{"compound": "ordered Sn0.5Si0.5As", "space_group": "I-42d", "method": "optB88-vdW", "remark": "doubtful: it includes the strain energy of another functional's geometry", "formation energy from the elements [eV atom⁻¹]": 0.1}
{"compound": "RhTa", "space_group": "Cmmm", "method": "DFT (PBEsol)", "formation energy from the elements [eV atom⁻¹]": -0.4}
{"compound": "CCrHf4N4", "space_group": "I4mm", "method": "DFT (PBEsol)", "formation energy from the elements [eV atom⁻¹]": -1.5}
{"compound": "Co3Fe2V2", "space_group": "R3m", "method": "SevenNet-0 (machine-learned potential)", "formation energy from the elements [eV atom⁻¹]": 0.0}
{"compound": "Au2CuP", "space_group": "P4/mmm", "method": "hybrid DFT (HSE06)", "remark": "doubtful: it includes the strain energy of another functional's geometry", "formation energy from the elements [eV atom⁻¹]": 0.3}
{"compound": "AsNiTa2", "space_group": "P21/m", "method": "DFT (r2SCAN)", "formation energy from the elements [eV atom⁻¹]": -0.5}
{"compound": "S3SeSnW", "system": "sheet", "method": "hybrid DFT (HSE06)", "remark": "doubtful: it includes the strain energy of another functional's geometry", "formation energy from the elements [eV atom⁻¹]": -0.2}
{"compound": "C15b MgNi4Y", "method": "PET-OMat-S (machine-learned potential)", "formation energy from the elements [eV atom⁻¹]": -0.4}
{"compound": "Mg3HgTeSe3", "space_group": "Ima2", "method": "DFT (r2SCAN)", "formation energy from the elements [eV atom⁻¹]": -1.1}
{"compound": "Br3In2Na", "space_group": "Immm", "method": "hybrid DFT (HSE06)", "formation energy from the elements [eV atom⁻¹]": -1.1}
{"compound": "Nb2MnAu9", "space_group": "P4/mmm", "method": "PET-OMat-S (machine-learned potential)", "formation energy from the elements [eV atom⁻¹]": 0.1}
{"compound": "BiScO3 (bismuth scandate)", "space_group": "R3m", "method": "LAK", "formation energy from the elements [eV atom⁻¹]": -2.5}